Simulation summary

wet chemical oxidation of the Si-Ge bond in SiGe (cluster model Si(OH)3-Ge(SiH3)3) by aqueous H2O2, microsolvated by 3 additional H2O, c(etchant) = 1 mol/L, oxidation in multiple steps by ωB97M-V/C-PCM//B3LYP-D4 (remark: this method missed its lab check; ωB97M-V's barriers for Ge and SiGe are far above those from measured etch rates) -> largest free energy barrier at 25 °C measured from the reactants or any preceding minimum 86.7 kJ/mol, log10(k_Eyring/s⁻¹) per bond at 25 °C with 1 mol/L etchant -2.4
breaking of the zirconium-oxygen (Zr-O) bond of the ZrO2 model cluster Zr(OH)3-OZr(OH)3 by ethanedioic acid in water, 3 additional explicit waters, etchant concentration 1 mol L⁻¹, via initial coordination of the entering ligand to the metal, not the lowest route located by ωB97M-V/C-PCM//B3LYP-D4 (remark: this method missed its lab check; the vibrations don't confirm a saddle; the metal has fewer neighbors than in many solids, so may react far more easily than its film; the metal may hold too few waters; ωB97M-V's barriers on metals are below measured ones; forms with a further bridge, which can be much lower, were left out) -> largest free energy barrier at 25 °C measured from the reactants or any preceding minimum 76.3 kJ/mol
hydrolysis of the Si–C bond in Si(OH)3-CH2SiH3 (a cluster model of SiC or SiCO) by water in aqueous solution, 6 further explicit waters, in pure water, an alternative to the lowest path found, dissociative path by ωB97M-V/C-PCM//B3LYP-D4 (remark: this method missed its lab check; rough, as a constrained structure stands in for a saddle) -> largest free energy barrier at 25 °C measured from the reactants or any preceding minimum 193.7 kJ/mol
hydrolytic cleavage of the Ge–O bond in a Ge(OH)F2-OSiH3 cluster representing the oxide of SiGe in water, 3 further explicit waters, in pure water, a second alternative to the lowest path found, associative path by ωB97M-V/C-PCM//B3LYP-D4 (remark: this method missed its lab check; rough, as a constrained structure stands in for a saddle) -> largest free energy barrier at 25 °C measured from the reactants or any preceding minimum 25.4 kJ/mol
aqueous cleavage of the Ge-H bond of GeH2(GeH3)-H (a cluster model of germanium) by F⁻ with NH4⁺, reactants plus 3 explicit H2O, preformed etchant complex conc. 1 M, direct non-adduct route by ωB97M-V/C-PCM//B3LYP-D4 (remark: this method missed its lab check; ωB97M-V's barriers for Ge and SiGe are far above those from measured etch rates) -> largest free energy barrier at 25 °C measured from the reactants or any preceding minimum 153.8 kJ/mol, log10 of the Eyring rate constant per bond (s⁻¹) at 25 °C and 1 M preassociated etchant -14.2
the aqueous cleavage of the Si-N bond of Si(CH2SiH3)(OH)2-NHSiH3 (a cluster model of SiCN) by H2F3⁻, 3 further explicit waters, etchant at 1 mol/L, associative path by PBE0-D3(BJ)/SMD//B3LYP-D4 (remark: this method missed its lab check; ωB97M-V's Si-N barriers are far below those from measured etch rates) -> largest free energy barrier at 25 °C measured from the reactants or any preceding minimum 59.2 kJ/mol, log10(k_Eyring/s⁻¹) per bond at 25 °C with 1 mol/L etchant 2.4
Hf-O bond-breaking reaction in wet etching of Hf silicate by aqueous HF (cluster model Hf(OSiH3)2(OH)-OSiH3), 3 additional explicit H₂O, etchant at 1 mol L⁻¹, path starting with binding of the new group at the metal center by LC-ωPBE-D3(BJ)/SMD//B3LYP-D4 (remark: this method missed its lab check; the metal has fewer neighbors than in many solids, so may react far more easily than its film; the metal may hold too few waters; ωB97M-V's barriers on metals are below measured ones; forms with a further bridge, which can be much lower, were left out) -> largest free energy barrier at 25 °C measured from the reactants or any preceding minimum 62.0 kJ/mol, log10(k_Eyring/s⁻¹) per bond at 25 °C with 1 mol/L etchant 1.9
the aqueous oxidation of the Ge-H bond of Ge(GeH3)3-H (a cluster model of germanium) by H2O2 with F⁻, 3 further explicit waters, etchant at 1 mol/L, its parts already together, one-step oxidation by ωB97M-V/C-PCM//B3LYP-D4 (remark: this method missed its lab check; B3LYP-D4 and ωB97M-V disagree, so the saddle may be misplaced; probably too high, as this functional overestimates saddles with a long O-O bond; ωB97M-V's barriers for Ge and SiGe are far above those from measured etch rates) -> largest free energy barrier at 25 °C measured from the reactants or any preceding minimum 165.5 kJ/mol, log10 of the Eyring rate constant per bond (s⁻¹) at 25 °C and 1 M preassociated etchant -16.2
acid hydrolysis of the Si-O bond in Si(OH)2F-OH by aqueous H3O⁺, associative pathway, 3 additional explicit waters, etchant concentration 1 mol/L by DLPNO-CCSD(T)/CBS//B3LYP-D4 plus ωB97M-V/SMD solvation (remark: this method missed its lab check; probably too high, as the hydronium must stay beside the bond) -> largest free energy barrier at 25 °C measured from the reactants or any preceding minimum 68.2 kJ/mol, log10(k_Eyring/s⁻¹) per bond at 25 °C with 1 mol/L etchant 0.8
cleavage of the Ge–O bond by H3PO4 in water for the Ge(OH)3-OSiH3 cluster model of oxidized SiGe, cluster-continuum, 1 added explicit waters, etchant at 1 M, addition–elimination via an adduct by ωB97M-V/SMD//B3LYP-D4 (remark: this method missed its lab check) -> largest free energy barrier at 25 °C measured from the reactants or any preceding minimum 41.9 kJ/mol, log10(k_Eyring/s⁻¹) per bond at 25 °C with 1 mol/L etchant 5.5, log_10 of the second-order transition-state theory rate constant per bond in M⁻¹ s⁻¹ (25 °C, dilute limit) 5.5
HF-facilitated water attack on cluster-modeled SiO2 (Si(OH)2F-OSi(OH)3) with Si-O bond rupture in an aqueous medium, extra explicit waters: 3, etchant: 1 M, mechanism: associative, path: alternative to the lowest found by r2SCAN-D4/SMD//B3LYP-D4 (remark: this method missed its lab check) -> largest free energy barrier at 25 °C measured from the reactants or any preceding minimum 55.3 kJ/mol
cleavage of the Nb–O bond by H3PO4 in water for the NbO(OH)2-ONbO(OH)2 cluster model of Nb2O5, 3 additional explicit H₂O, etchant at 1 mol L⁻¹, path starting with binding of the new group at the metal center by LC-ωPBE-D3(BJ)/SMD//B3LYP-D4 (remark: this method missed its lab check; the metal has fewer neighbors than in many solids, so may react far more easily than its film; the metal may hold too few waters; ωB97M-V's barriers on metals are below measured ones; forms with a further bridge, which can be much lower, were left out) -> largest free energy barrier at 25 °C measured from the reactants or any preceding minimum 36.2 kJ/mol, log10(k_Eyring/s⁻¹) per bond at 25 °C with 1 mol/L etchant 6.4
the aqueous cleavage of the Si-Ge bond of Si(GeH3)(OH)F-GeH3 (a cluster model of SiGe) by OH⁻, 3 further explicit waters, etchant at 1 mol/L, associative path by PBE0-D3(BJ)/SMD//B3LYP-D4 (remark: this method missed its lab check; ωB97M-V's barriers for Ge and SiGe are far above those from measured etch rates) -> largest free energy barrier at 25 °C measured from the reactants or any preceding minimum 43.0 kJ/mol, log10(k_Eyring/s⁻¹) per bond at 25 °C with 1 mol/L etchant 5.3
aqueous-phase reaction of Si(OH)3-OH with F⁻ that breaks the Si–O bond, no further explicit solvent waters, etchant at 1 M, associative pathway by r2SCAN-D4/SMD//B3LYP-D4 (remark: this method missed its lab check; with so few waters the barrier may be far off) -> largest free energy barrier at 25 °C measured from the reactants or any preceding minimum 58.2 kJ/mol, log10(k_Eyring/s⁻¹) per bond at 25 °C with 1 mol/L etchant 2.6
aqueous oxidation of the Si-As bond of SiF3-AsH2 (a cluster model of arsenic-doped silicon) by H2O2, microsolvated by 3 additional H2O, c(etchant) = 1 mol/L, oxidation in multiple steps by LC-ωPBE-D3(BJ)/SMD//B3LYP-D4 (remark: this method missed its lab check) -> largest free energy barrier at 25 °C measured from the reactants or any preceding minimum 85.0 kJ/mol, log10(k_Eyring/s⁻¹) per bond at 25 °C with 1 mol/L etchant -2.1
the aqueous cleavage of the Sn-O bond of Sn(OH)3-OSn(OH)2CH3 (a cluster model of a tin-oxo resist) by HF with H3O⁺, 3 further explicit waters, etchant at 1 mol/L, its parts already together, an alternative to the lowest path found, a path on which the metal first binds the new group by LC-ωPBE-D3(BJ)/SMD//B3LYP-D4 (remark: this method missed its lab check; the metal has fewer neighbors than in many solids, so may react far more easily than its film; the metal may hold too few waters; ωB97M-V's barriers on metals are below measured ones; forms with a further bridge, which can be much lower, were left out) -> largest free energy barrier at 25 °C measured from the reactants or any preceding minimum 46.3 kJ/mol
the aqueous cleavage of the Si-O bond of Si(OH)2F-OSi(OH)3 (a cluster model of SiO2) by HF, no further explicit waters, etchant at 1 mol/L, an alternative to the lowest path found, associative path by LC-ωPBE-D3(BJ)/SMD//B3LYP-D4 (remark: this method missed its lab check) -> largest free energy barrier at 25 °C measured from the reactants or any preceding minimum 102.5 kJ/mol
aqueous cleavage of the Zn-O bond of Zn(OH)(H2O)2-OIn(OH)2(H2O) (a cluster model of an oxide of In, Ga, Zn or Sn, such as IGZO or ITO) by HF with H3O⁺, via initial addition of the incoming ligand to the metal, 1 M etchant as a preformed complex, 3 added explicit waters by ωB97M-V/SMD//B3LYP-D4 (remark: this method missed its lab check; the metal has fewer neighbors than in many solids, so may react far more easily than its film; the metal may hold too few waters; ωB97M-V's barriers on metals are below measured ones; forms with a further bridge, which can be much lower, were left out) -> largest free energy barrier at 25 °C measured from the reactants or any preceding minimum 34.8 kJ/mol, log10 of the Eyring rate constant per bond (s⁻¹) at 25 °C and 1 M preassociated etchant 6.7
Si-Si bond cleavage in SiH(OH)2-SiH3 (a cluster model of silicon) by NH2O⁻ in aqueous solution, associative pathway, 3 additional explicit waters, etchant concentration 1 mol/L by DLPNO-CCSD(T)/CBS//B3LYP-D4 plus ωB97M-V/SMD solvation (remark: this method missed its lab check) -> largest free energy barrier at 25 °C measured from the reactants or any preceding minimum 37.8 kJ/mol, log10(k_Eyring/s⁻¹) per bond at 25 °C with 1 mol/L etchant 6.2
aqueous cleavage of the Si-O bond of Si(OH)3-OSO2OH (a cluster model of SiO2 in sulfuric acid) by OH⁻ with N(CH3)4⁺, 3 additional explicit water molecules, 1 M preassociated etchant, alternative associative pathway, not the lowest path found by LC-ωPBE-D3(BJ)/SMD//B3LYP-D4 (remark: this method missed its lab check) -> largest free energy barrier at 25 °C measured from the reactants or any preceding minimum 44.9 kJ/mol
aqueous reaction Si(NHSiH3)F2-NHSiH3 + F⁻ + NH4⁺ (Si–N cleavage, silicon nitride cluster model), 3 more waters included explicitly, 1 mol dm⁻³ etchant with its components already associated, proceeds associatively by r2SCAN-D4/SMD//B3LYP-D4 (remark: this method missed its lab check; a lower path may exist; ωB97M-V's Si-N barriers are far below those from measured etch rates) -> largest free energy barrier at 25 °C measured from the reactants or any preceding minimum 54.2 kJ/mol, log10 of the Eyring rate constant per bond (s⁻¹) at 25 °C and 1 M preassociated etchant 3.3
cleavage of the Si–O bond in the cluster model Si(NH2)(OH)2–OSiH3 of silicon oxynitride by two HF in water, 3 more waters included explicitly, 1 mol dm⁻³ etchant with its components already associated, proceeds associatively by ωB97M-V/SMD//B3LYP-D4 (remark: this method missed its lab check; probably overstates the barrier, as another protonated group would leave first) -> largest free energy barrier at 25 °C measured from the reactants or any preceding minimum 41.0 kJ/mol, log10 of the Eyring rate constant per bond (s⁻¹) at 25 °C and 1 M preassociated etchant 5.6
Ga–N bond cleavage in Ga(OH)F(H2O)-NHGa(OH)2(H2O) (a cluster model of GaN) by HF together with H3O⁺ in aqueous solution, via initial addition of the incoming ligand to the metal, 1 M etchant as a preformed complex, 3 added explicit waters by r2SCAN-D4/SMD//B3LYP-D4 (remark: this method missed its lab check; the metal has fewer neighbors than in many solids, so may react far more easily than its film; the metal may hold too few waters; ωB97M-V's barriers on metals are below measured ones; forms with a further bridge, which can be much lower, were left out) -> largest free energy barrier at 25 °C measured from the reactants or any preceding minimum 73.9 kJ/mol, log10 of the Eyring rate constant per bond (s⁻¹) at 25 °C and 1 M preassociated etchant -0.1
Ti-O bond-breaking reaction in wet etching of Ti silicate by aqueous H3PO4 (cluster model Ti(OH)3-OSi(OH)3), 3 additional explicit H₂O, etchant at 1 mol L⁻¹, path starting with binding of the new group at the metal center by r2SCAN-D4/SMD//B3LYP-D4 (remark: this method missed its lab check; the metal has fewer neighbors than in many solids, so may react far more easily than its film; the metal may hold too few waters; ωB97M-V's barriers on metals are below measured ones; forms with a further bridge, which can be much lower, were left out) -> largest free energy barrier at 25 °C measured from the reactants or any preceding minimum 44.2 kJ/mol, log10(k_Eyring/s⁻¹) per bond at 25 °C with 1 mol/L etchant 5.1
wet chemical oxidation of the Si-Ge bond in SiGe (cluster model Si(GeH3)(OH)2-GeH3) by aqueous H2O2, microsolvated by 4 additional H2O, c(etchant) = 1 mol/L, oxidation in multiple steps by PBE0-D3(BJ)/SMD//B3LYP-D4 (remark: this method missed its lab check; ωB97M-V's barriers for Ge and SiGe are far above those from measured etch rates) -> largest free energy barrier at 25 °C measured from the reactants or any preceding minimum 64.8 kJ/mol, log10(k_Eyring/s⁻¹) per bond at 25 °C with 1 mol/L etchant 1.4
hydrolysis of the Si–Si bond in the SiGe cluster model SiF3-Si(SiH3)2GeH3 in aqueous solution, 3 additional explicit water molecules, pure water, associative pathway, not the lowest one found by LC-ωPBE-D3(BJ)/SMD//B3LYP-D4 (remark: this method missed its lab check) -> largest free energy barrier at 25 °C measured from the reactants or any preceding minimum 88.7 kJ/mol
scission of the Sn-O linkage in Sn(CH3)2(OH)-OSn(OH)2CH3, a cluster model for a tin-oxo photoresist, by the HF2⁻ anion in water, 3 additional explicit H₂O, etchant at 1 mol L⁻¹, path starting with binding of the new group at the metal center by ωB97M-V/SMD//B3LYP-D4 (remark: this method missed its lab check; the metal has fewer neighbors than in many solids, so may react far more easily than its film; the metal may hold too few waters; ωB97M-V's barriers on metals are below measured ones; forms with a further bridge, which can be much lower, were left out) -> largest free energy barrier at 25 °C measured from the reactants or any preceding minimum 43.3 kJ/mol, log10(k_Eyring/s⁻¹) per bond at 25 °C with 1 mol/L etchant 5.2
the aqueous oxidation of the Si-C bond of Si(OSiH3)2(OH)-CH3 (a cluster model of a low-k organosilicate) by peracetic acid, 3 further explicit waters, etchant at 1 mol/L, multistep oxidation by ωB97M-V/SMD//B3LYP-D4 (remark: this method missed its lab check; probably too high, as this functional overestimates saddles with a long O-O bond) -> largest free energy barrier at 25 °C measured from the reactants or any preceding minimum 160.1 kJ/mol, log10(k_Eyring/s⁻¹) per bond at 25 °C with 1 mol/L etchant -15.3, log_10 of the second-order transition-state theory rate constant per bond in M⁻¹ s⁻¹ (25 °C, dilute limit) -15.3
the aqueous cleavage of the Si-N bond of SiF3-NHCH3 (a cluster model of SiCN) by HF, 3 further explicit waters, etchant at 1 mol/L, associative path by r2SCAN-D4/SMD//B3LYP-D4 (remark: this method missed its lab check; ωB97M-V's Si-N barriers are far below those from measured etch rates) -> largest free energy barrier at 25 °C measured from the reactants or any preceding minimum 72.1 kJ/mol, log10(k_Eyring/s⁻¹) per bond at 25 °C with 1 mol/L etchant 0.2
Si–N bond-breaking reaction between HF and Si(NH2)2(OH)-NHSiH3 (silicon nitride in the cluster approximation) under aqueous conditions, extra explicit waters: 2, etchant: 1 M, mechanism: associative, path: alternative to the lowest found by ωB97M-V/C-PCM//B3LYP-D4 (remark: this method missed its lab check; ωB97M-V's Si-N barriers are far below those from measured etch rates) -> largest free energy barrier at 25 °C measured from the reactants or any preceding minimum 73.4 kJ/mol
aqueous SiH2(GeH3)-OH + F⁻ reaction (Si–O cleavage, SiGe cluster model), associative pathway, 3 additional explicit waters, etchant concentration 1 mol/L by LC-ωPBE-D3(BJ)/SMD//B3LYP-D4 (remark: this method missed its lab check; rough, as its top isn't a saddle) -> largest free energy barrier at 25 °C measured from the reactants or any preceding minimum 87.2 kJ/mol, log10(k_Eyring/s⁻¹) per bond at 25 °C with 1 mol/L etchant -2.5
the aqueous cleavage of the Si-N bond of Si(NH2)2(OH)-NHSiH3 (a cluster model of silicon nitride) by HF with acetic acid, 3 further explicit waters, etchant at 1 mol/L, its parts already together, associative path by ωB97M-V/SMD//B3LYP-D4 (remark: this method missed its lab check; probably overstates the barrier, as another protonated group would leave first; ωB97M-V's Si-N barriers are far below those from measured etch rates) -> largest free energy barrier at 25 °C measured from the reactants or any preceding minimum 25.8 kJ/mol, log10 of the Eyring rate constant per bond (s⁻¹) at 25 °C and 1 M preassociated etchant 8.3